Computed values

Task: estimate the PBEsol result for F substituting for Ta in an off-center position in TaSi₂ (space group P6₂22, #180) (remark: not checked against measurements).
Answer: ΔEf relative to the most stable F site (Ta-rich limit set by E_f = 0 for a native defect) 3.45 eV, ΔEf relative to the most stable F site (Si-rich limit set by E_f = 0 for a native defect) 0.00 eV and formation energy above that of the most favorable F site, for chemical potentials at the middle of their allowed range 0.33 eV

Q: What does PBEsol give for a F interstitial (Fᵢ) in CuAl (space group C2/m, #12) (cell with β = 125°) (remark: not checked against measurements)?
A: The ΔEf relative to the most stable F site (Cu-rich limit set by E_f = 0 for a native defect) is 0.19 eV, the ΔEf relative to the most stable F site (Al-rich limit set by E_f = 0 for a native defect) is 0.66 eV and the formation energy above that of the most favorable F site, for chemical potentials at the middle of their allowed range is 0.43 eV.

Task: estimate the RPBE result for off-center F on Ru's site in RuAl (space group Pm-3m) (remark: not checked against measurements).
Answer: ΔEf relative to the most stable F site (Ru-rich limit set by E_f = 0 for a native defect) 0.00 eV, ΔEf relative to the most stable F site (Al-rich limit set by E_f = 0 for a native defect) 0.00 eV and formation energy above that of the most favorable F site, for chemical potentials at the middle of their allowed range 0.00 eV

Task: estimate the r2SCAN result for a F interstitial (Fᵢ) in Al₃Nb (space group I4/mmm, #139) (D022 structure) (remark: not checked against measurements).
Answer: ΔEf relative to the most stable F site (Al-rich limit set by E_f = 0 for a native defect) 2.47 eV, ΔEf relative to the most stable F site (Nb-rich limit set by E_f = 0 for a native defect) 0.00 eV and formation energy above that of the most favorable F site, for chemical potentials at the middle of their allowed range 0.83 eV

Q: What does RPBE give for F substituting for Ni in an off-center position in NiAl (space group Pm3̄m, #221) (remark: not checked against measurements)?
A: The ΔEf relative to the most stable F site (Ni-rich limit set by E_f = 0 for a native defect) is 0.00 eV, the ΔEf relative to the most stable F site (Al-rich limit set by E_f = 0 for a native defect) is 0.00 eV and the formation energy above that of the most favorable F site, for chemical potentials at the middle of their allowed range is 0.00 eV.